First-principles data

When an In atom (neighbours O at 2.08, 2.08, 2.17, 2.21, 2.22 and 2.48 Å; nearest metal Ga at 3.02 Å; 3.45 Å from the defect) at an O vacancy holding one H (charge 0; as H on metal; the missing O was bonded to 2 In and 1 Ga; nearest metals Ga at 2.0 Å, In at 2.3 Å, In at 2.9 Å, Ga at 3.0 Å and In at 3.5 Å) in InGaZnO4 in a low-density amorphous state at 5.24 g/cm³ is calculated with LAK on r2SCAN geometries (remark: not checked against measurements; a learned potential made the glass; it may ionize in a larger cell; the isotropic part lacks core polarization; this form is never the stable one in HSE06), the isotropic ¹¹⁵In HFCC is 185 MHz, the ¹¹⁵In hyperfine interaction along the principal axis of weakest coupling is 182 MHz, the ¹¹⁵In hyperfine coupling tensor principal component (intermediate in magnitude) is 182 MHz and the principal ¹¹⁵In hyperfine coupling constant of greatest magnitude is 190 MHz.

When an In atom (neighbours O at 2.09, 2.09, 2.28 and 2.34 Å; nearest metal Zn at 3.00 Å; 1.6 Å from the defect) with the most spin in its sphere at an O vacancy with one H 4.7 Å away (charge 0; as H on metal; the missing O was bonded to 1 In and 2 Zn; the metals nearest to the vacant site are In at 1.6 Å, Zn at 2.2 Å, Zn at 2.4 Å, Zn at 3.1 Å and Ga at 3.4 Å) in amorphous multicomponent oxide with In, Ga and Zn cations in a mole ratio of 1:1:2 is calculated with HSE06 on r2SCAN geometries (remark: not checked against measurements; a learned potential made the glass; it may ionize in a larger cell; this method's Ga and In couplings were 30 to 70% too small in two measured radicals; the isotropic part lacks core polarization; this form is never the stable one in HSE06), the isotropic ¹¹⁵In HFCC is 3608 MHz, the ¹¹⁵In hyperfine interaction along the principal axis of weakest coupling is 3527 MHz, the ¹¹⁵In hyperfine coupling tensor principal component (intermediate in magnitude) is 3533 MHz and the principal ¹¹⁵In hyperfine coupling constant of greatest magnitude is 3765 MHz.

When an In atom (neighbours O at 2.11, 2.12 and 2.18 Å; nearest metal Zn at 2.85 Å; 1.72 Å from the defect) with the most spin in its sphere at an O vacancy with one H 2.7 Å away (charge 0; as H on metal; the missing O was bonded to 1 In and 2 Zn; the metals nearest to the vacant site are In at 1.7 Å, Zn at 2.2 Å, Zn at 2.5 Å, Zn at 2.6 Å and Zn at 3.1 Å) in a-In-Zn-O (cation ratio In:Zn = 1:5) is calculated with LAK on r2SCAN geometries (remark: not checked against measurements; a learned potential made the glass; the isotropic part lacks core polarization; this form is never the stable one in HSE06), the isotropic ¹¹⁵In HFCC is 4558 MHz, the ¹¹⁵In hyperfine interaction along the principal axis of weakest coupling is 4448 MHz, the ¹¹⁵In hyperfine coupling tensor principal component (intermediate in magnitude) is 4453 MHz and the principal ¹¹⁵In hyperfine coupling constant of greatest magnitude is 4772 MHz.

We ran LAK on r2SCAN geometries on an In atom (neighbours O at 2.14, 2.15, 2.21, 2.26, 2.27 and 2.31 Å; nearest metal Ga at 3.21 Å; 4.72 Å from the defect) at an O vacancy holding one H (charge 0; as H on metal; the missing O was bonded to 3 In; nearest metals In at 2.0 Å, In at 2.1 Å, In at 2.1 Å, Ga at 3.5 Å and In at 3.8 Å) in amorphous In-Ga-Zn oxide (In:Ga:Zn = 3:1:1) (remark: not checked against measurements; a learned potential made the glass; it may ionize in a larger cell; the isotropic part lacks core polarization; this form is never the stable one in HSE06) and found that its isotropic ¹¹⁵In HFCC is 91.0 MHz, its ¹¹⁵In hyperfine interaction along the principal axis of weakest coupling is 89.0 MHz, its ¹¹⁵In hyperfine coupling tensor principal component (intermediate in magnitude) is 89.0 MHz and its principal ¹¹⁵In hyperfine coupling constant of greatest magnitude is 96.0 MHz.